Computed values

Gd5Ga3 (P4/ncc) by DFT (r2SCAN) => magnetic moment 0.0 μB/atom